Calculated properties

At the HSE06 level, rhombohedral InSiAsS in R3m (carriers: electrons) shows a HSE06 conduction-band effective mass in the light-mass direction neglecting spin–orbit interaction of 0.28 m0, a largest principal electron effective mass (HSE06, no spin-orbit coupling) of 0.64 m0, an assured electron density-of-states effective mass (HSE06, without SOC) of 1.01 m0, an n-type Fermi surface complexity factor Nv*K* (HSE06 without SOC) of 11.4, an assured HSE06 conduction-band complexity factor without SOC of 5.3 and a smallest direct gap from the lowest conduction band to the next higher band near the conduction band minimum (HSE06, no spin-orbit coupling) of 0.46 eV.